DFT results

When ZrAl$_2$BaO$_6$ in P4/mmm, #123 is calculated with GGA-PBE, the harmonic mean of the directional hole effective masses is 0.814 m0.
We ran GLLB-SC on inverse spinel magnesium gallate in Imma, #74 (-2.4% uniaxial strain along [010], other dimensions held) (remark: doubtful) and found that its harmonic mean of the directional hole effective masses is 1.175 m0.
We ran LAK on Pb2BiNbO6 in Pmm2 (remark: doubtful) and found that its harmonic mean of the directional hole effective masses is 1.453 m0.
We ran GGA-PBEsol on PbGe$_2$SiO$_8$ in Cmmm, #65 and found that its harmonic mean of the directional hole effective masses is 1.482 m0, its Hill shear modulus is 107.7 GPa, its E$_{VRH}$ is 275.8 GPa, its isotropic Poisson ratio (VRH) is 0.280 and its isotropic aggregate V$_P$ is 7.104 km/s.
When ordered KCl$_{0.75}$Br$_{0.25}$ in Pmmm, #47 is calculated with DFT-LDA, the harmonic mean of the directional hole effective masses is 0.910 m0.
We ran DFT-LDA on ordered PbS$_{0.5}$Se$_{0.5}$ in R3m, #160 and found that its harmonic mean of the directional hole effective masses is 0.594 m0.
When ordered Ga$_{0.75}$Al$_{0.25}$As in R3m, #160 is calculated with GGA-PBEsol, the harmonic mean of the directional hole effective masses is 0.100 m0.
We ran GGA-PBEsol on TiSiC$_2$ in P3m1, #156 (+2% biaxial strain in the (0001) plane) (remark: doubtful) and found that its harmonic mean of the directional hole effective masses is 1.423 m0.
When magnesium chromate (MgCrO$_4$) in Cmcm, #63 (+2% uniaxial strain along [001]) is calculated with GGA-PBEsol, the harmonic mean of the directional hole effective masses is 2.064 m0, the strain-induced change in total energy is 0.966 meV/atom and the σ (uniaxial, tension positive) is 1.576 GPa.
When ordered AlSe$_{0.75}$S$_{0.25}$ in P3m1, #156 is calculated with PBE+D3(BJ), the harmonic mean of the directional hole effective masses is 0.466 m0.
When ordered Mg$_{0.5}$Zn$_{0.5}$S$_{0.5}$Se$_{0.5}$ in P3m1, #156 (at 1.5 GPa) is calculated with rev-vdW-DF2, the harmonic mean of the directional hole effective masses is 0.391 m0.
When ordered Ga$_4$Sn$_{0.5}$Ge$_{0.5}$O$_8$ in P-1, #2 (-2% biaxial strain in the (010) plane) is calculated with GGA-PBEsol (remark: doubtful), the harmonic mean of the directional hole effective masses is 3.046 m0.
When rocksalt silver chloride (at 4 GPa) is calculated with GFN1-xTB (tight binding) (remark: doubtful), the harmonic mean of the directional hole effective masses is 0.868 m0.
We ran GGA-PBE on TlAgTe in Pnma, #62 (+1.6% biaxial strain in the (001) plane) (remark: doubtful) and found that its harmonic mean of the directional hole effective masses is 0.661 m0.
When Pb$_3$AsPO$_8$ in R3m, #160 is calculated with r2SCAN meta-GGA (remark: doubtful), the harmonic mean of the directional hole effective masses is 1.602 m0.
We ran PBE+D3(BJ) on In2B4N3P3 in Amm2 (remark: doubtful) and found that its harmonic mean of the directional hole effective masses is 0.367 m0.
When InAlO3 in R3c is calculated with PW91, the harmonic mean of the directional hole effective masses is 2.717 m0.
We ran r2SCAN meta-GGA on AlScLuYO$_6$ in R3, #146 (remark: doubtful) and found that its harmonic mean of the directional hole effective masses is 1.941 m0.
We ran PW91 on lanthanum yttrium oxide (LaYO$_3$) in C2/m, #12 (-3% biaxial strain in the (001) plane, other dimensions held) and found that its harmonic mean of the directional hole effective masses is 1.931 m0.
We ran LAK on ordered PbHf$_{0.5}$Ti$_{0.5}$O$_3$ in Imm2, #44 and found that its harmonic mean of the directional hole effective masses is 0.574 m0.
When HgGa2S4 in Ama2 is calculated with PBE+D3, the harmonic mean of the directional hole effective masses is 0.424 m0.
We ran revPBE on titanium orthosilicate (TiSiO$_4$) in C2, #5 (remark: doubtful) and found that its harmonic mean of the directional hole effective masses is 3.008 m0.
We ran GGA-PBEsol on Sc$_3$BN$_4$ in Pm, #6 and found that its harmonic mean of the directional hole effective masses is 0.927 m0.
We ran MS2 on a free-standing 2D crystal of indium monoselenide (InSe) (-1.5% biaxial strain in its plane) and found that its harmonic mean of the directional hole effective masses is 5.046 m0.